| compound | symmetry | system | method | remark | result |
|---|---|---|---|---|---|
| amorphous In-Ga-Zn oxide (In:Ga:Zn = 5:1:3) | - | In atom (neighbours O at 2.04, 2.20, 2.21, 2.35 and 2.43 Å; H at 1.89 Å; nearest metal Zn at 3.18 Å; 1.89 Å from the defect) at an O vacancy with one H 3.7 Å away (charge +1; as H on metal; the missing O was bonded to 3 In and 1 Zn; the metals nearest to the vacant site are Zn at 1.6 Å, In at 2.1 Å, In at 2.6 Å, Zn at 3.0 Å and In at 3.0 Å) | DFT-r2SCAN | not checked against measurements; a learned potential made the glass; without the cell's charged background, about 0.2 eV higher per unit of positive charge; with the core hole its sign may differ | initial-state chemical shift of the In 1s binding energy from its mean in the defect-free film 0.36 eV; ΔEB(In 1s, initial state) with respect to the same site in the defect-free cell 0.43 eV |
| wurtzite AlN | - | Pt_Al defect, charge state +1, 2 unpaired electrons, free-carrier scattering neglected, defect concentration 1 × 10²⁰ cm⁻³ | PBEsol (partly with r²SCAN force constants) + T-matrix and Boltzmann transport | the same calculation in r2SCAN missed its lab check on dopants that give free carriers; the defect's scattering is probably a little low; leaves out scattering by the defect's spin or reorientation | phonon thermal conductivity normal to the c-axis at 300 K 93.8 W/mK; lattice thermal conductivity along the c axis at 300 K 101 W/mK |
| borophosphosilicate glass with three B and two P to 14 Si (modelled as Si28B6P4O75) | - | reaction Si-O + HBr → Si-Br + H-O of one molecule with one Si-O bond, mean over 3 typical bonds | rev-vdW-DF2 on r²SCAN+rVV10 geometries | the same calculation in r2SCAN+rVV10 missed its lab check on reaction energies; the glass is a bond-switching model; at some sites the attacked bond doesn't fully break | product-state energy with the free molecule plus empty glass as the zero of energy (negative = more stable) 1.09 eV |
| cubic BN (F-43m) containing 2.7×10²¹ cm⁻³ substitutional C on B sites (3.12% site fraction) | - | ordered neutral dopants, r2SCAN lattice parameters of the pristine host, site symmetry 3m, spin-orbit coupling neglected | HSE06 on r²SCAN geometries | not checked against measurements | conduction-band shift ΔEc relative to the undoped crystal, aligned at the host cores 0.021 eV; retained spectral weight at the conduction band minimum (CBM) 90 %; C contribution to the conduction band minimum 6.1 %; energy of the minority-spin conduction band edge relative to the majority-spin edge -0.252 eV |
| clean palladium (111) surface | - | reaction WF6 → WF5* + F* (dissociative adsorption), surface cell area 1.05 nm² | r²SCAN+rVV10 | r2SCAN+rVV10's magnetism here may be an artefact | zero-point energy correction to the activation energy from the adsorbed state -0.01 eV; ZPE correction to the transition state energy, referenced to the separated reactants -0.03 eV; change in zero-point energy on adsorption, before reaction -0.01 eV; ΔZPE of reaction (separated reactants → product) -0.03 eV |
| anatase TiO₂ | - | Sc_Ti defect, charge 0, spin 1/2, about C2v symmetry, nucleus: O with 2 Ti at 2.09 Å and 1 Sc at 2.24 Å, with the most spin | DD-PBE0 on HSE06 geometries | a lower, rearranged state exists | ¹⁷O Fermi contact term -41.4 MHz; ¹⁷O dipolar hyperfine coupling T (A∥ = a_iso + 2T) -124 MHz; ¹⁷O nuclear quadrupole coupling e²Qq/h -13.8 MHz; atomic spin population (Voronoi partitioning) 0.844 electrons |
| cubic diamond (C) | - | (Sn_C + B_C) complex, charge +1, C3v symmetry, atom: the defect's B, with 3 C and 1 Sn as neighbours | DFT-r2SCAN | - | Einstein frequency along the stiffest axis (all other atoms fixed) 1003 cm^-1; middle principal Einstein frequency of the atom with the rest of the lattice held fixed 986 cm^-1; lowest principal Einstein frequency of the atom with the rest of the lattice held fixed 898 cm^-1 |
| surface reaction SiH(CH₃)₃_ads → Si(CH₃)₃_ads + H_ads on single-crystal Pt(111) | - | - | optB88-vdW//rev-vdW-DF2 | the same calculation in rev-vdW-DF2 missed its lab check; the path may rise further; it probably has a faster way to split; only an estimate, as no saddle converged | activation energy from the adsorbed reactant 0.54 eV; transition-state energy referenced to the vapour-phase reactant -0.09 eV |
| Ta at the Σ27 (115)[1-10] symmetric tilt grain boundary in fcc Cu | - | one solute atom per 1.00 nm² | DFT-r2SCAN | this method missed its lab check | segregation energy at the preferred site with respect to the substitutional position in bulk Cu (negative = exothermic) -0.57 eV |
| Ti₂AlC | P6₃/mmc | Inᵢ defect | DFT-r2SCAN | not checked against measurements; it pushes an atom of Al off its site | In defect formation energy (reference: elemental bulk In) 0.81 eV |
| zinc-blende CdS | - | K_Cd defect | DFT-HSE06 | a charge may not be stable; not checked against measurements | (2+/+) CTL above the VBM 0.09 eV; (2+/+) CTL below the CBM 2.02 eV |
| H interstitial in amorphous In-Ga-Sn-O (In:Ga:Sn = 4:1:1) | - | 155-atom model no. 5, EF = E_CBM, chemical potential from ½H₂ | DFT-HSE06 | a learned potential made the glass; the activation energy is too high, to judge by measurements on In-Ga-Zn oxides | sum of the lowest formation energy and the long-range migration barrier, charge +1 -0.19 eV |
| SiC | P6₃mc | O interstitial at the Si-core 90° basal Shockley partial dislocation, 4H polytype, Burgers vector 1/3⟨1-100⟩, line along ⟨11-20⟩, glide plane (0001), core structure: glide set, with the double-period reconstruction, one defect per 12.3 Å of line | DFT-r2SCAN | this method missed its lab check in Si | defect–dislocation binding energy for q = 0, positive for attraction 3.45 eV |
| amorphous In-Ga-Zn-O (In:Ga:Zn = 2:1:3) | - | In atom (bonded to 6 O; 3.39 Å from the defect) at an O vacancy (charge +2; the missing O was bonded to 2 In and 2 Zn; nearest metals Zn at 1.8 Å, In at 2.6 Å, Zn at 2.6 Å, In at 2.7 Å and In at 3.4 Å) | DFT-r2SCAN | such values missed their lab check, which had only other elements; a learned potential made the glass; includes a lasting rearrangement of the glass | C_Q (e²qQ/h) of ¹¹⁵In -110 MHz; electric-field-gradient (EFG) asymmetry η 0.89 |
| monoclinic ZrO2 | P21/c | Si on Zr's site next to interstitial F, charge -1, C1 symmetry | HSE06 at r²SCAN's lattice | - | bond length r(Si–F) in the defect centre 1.535 angstrom |
| amorphous InGaZnO4 of low density (4.75 g/cm³) | - | O atom (bonded to 2 In and 2 Zn; 2.68 Å from the defect) at an O vacancy (charge +2; the missing O was bonded to 3 In and 1 Ga; nearest metals In at 2.0 Å, In at 2.2 Å, Ga at 2.4 Å, In at 2.8 Å and Zn at 3.6 Å) | DFT-r2SCAN | not checked against measurements; a learned potential made the glass; includes a lasting rearrangement of the glass; without the cell's charged background, about 0.2 eV higher per unit of positive charge; with the core hole its sign may differ | initial-state chemical shift of the O 1s binding energy from its mean in the defect-free film 0.42 eV; ΔEB(O 1s, initial state) with respect to the same site in the defect-free cell 0.18 eV |
| reaction Ti(CH3)Cl3* → Ti(CH2)Cl3* + H* on Al-terminated γ-TiAl(110) precovered with 8.8 Cl per nm² | - | 1.37 nm² surface supercell | RPBE//rev-vdW-DF2 | the layer has a lower arrangement that the search missed; the surface itself rearranges; counts from the reactant's rearranged layer; the search may have missed a lower arrangement of the layer; may include a further rebuilding of the surface; the layer is metastable | transition-state energy referenced to the vapour-phase reactant 2.43 eV |
| RhCl(CO)₂ on Al/Rh-terminated RhAl(110) in the presence of preadsorbed CH₃CH(CH₂)CH₃ (3.0 × 10¹⁴ cm⁻²) | - | 1.01 nm² surface supercell | rev-vdW-DF2 | this method missed its lab check on clean surfaces | binding energy to the surface (negative if bound) -3.17 eV |
| Y single atom + V_Te(top) in free-standing 1H-MoTe₂ monolayer | - | adatom arriving from the upper side, at its relaxed position, 62-atom periodic layer | HSE06+rVV10 on r²SCAN+rVV10 geometries | - | highest occupied level relative to vacuum on the atom side -4.73 eV; energy of the lowest unoccupied state referenced to the atom-side vacuum level -3.81 eV |
| cubic Y₂O₃ | - | (Ge_Y + F_O) complex, charge-state-specific ground-state geometry | DFT-HSE06 | its two charges lie on unlike sites or axes; not checked against measurements | (0/−) CTL above the VBM 4.73 eV; rate of change with pressure of ET − EV for the (0/-1) level 16 meV/GPa; pressure coefficient of EC − ε(0/-1) 13 meV/GPa |
| amorphous HfO2 with 6.7 F per nm² | - | surface Hf atom (bonded to 4 O and 2 F, and to Cl of the adsorbate; 3.2 Å below the adsorbate-free surface's top heavy atom) beside intact adsorbed HfCl4, coverage 0.84 per nm² | HSE06 ΔSCF on r²SCAN+rVV10 geometries | its lab check passed, but had no case like this; one small patch, and a learned potential made the glass; the surface is metastable, as it has a lower form; its calibration, in a metal, may not carry over; a bond of the surface opens; less sure for a transition metal in a compound | Hf 4f7/2 core ionization energy (relative to the vacuum level of the surface with no adsorbate, calibrated using one experimental peak) 22.72 eV |
| ordered Hf₀.₅Zr₀.₅O₂ | Pc | Mn_Hf defect, polar orthorhombic phase, Hf and Zr in alternate (001) planes, charge -2, spin 5/2, about C1 symmetry, nucleus: Zr with 7 O at 2.06 to 2.26 Å, 3.43 Å from the atom with the most spin | DFT-HSE06 | not checked against measurements | e²qQ/h (⁹¹Zr) -16.5 MHz; EFG asymmetry (Vxx − Vyy)/Vzz 0.40 |
| hydroxylated wz-ZnO(0001) (5.6 μ-OH nm⁻²) | - | C atom (in C5H15N2Sn; bonded to 3 H and Sn) of the adsorbed product of the step O-H* + SnMe(NMe2)3 → O-SnMe(NMe2)2* + HNMe2, areal coverage of 0.92 per square nanometer | r²SCAN on r²SCAN+rVV10 geometries | the slab has an unscreened polarization field; the product may have lower forms | net Bader charge of the carbon atom in the ground state -0.34 e; Bader charge on C in the core-hole state, including the charge of the hole -1.21 e; adsorbate's uptake of Bader electrons in response to core ionisation (overstates the charge transfer) 0.20 |
| diamond-cubic Ge | Fd3̄m | (S_Ge + Ga_Ge) complex, overall spin moment 1 μB when the defect charge is 0, 0 μB when it is -1 | HSE06 + one-dimensional multiphonon theory | it has rearranged away from the named sites; one vibration describes it poorly; such values missed their lab check badly, and real capture can be far faster | direct multiphonon-emission cross section for conduction-band electron capture at 300 K, q = 0 2.5e-15 cm²; direct multiphonon-emission cross section for conduction-band electron capture at 150 K, q = 0 4.1e-16 cm²; direct multiphonon-emission cross section for conduction-band electron capture at 450 K, q = 0 4e-15 cm²; Cn (300 K, direct multiphonon capture, defect charge q = 0 before capture) 6.4e-08 cm³/s; local Arrhenius activation energy of the electron-capture cross-section σn at about 300 K, trap charge 0 before capture 0.04 eV |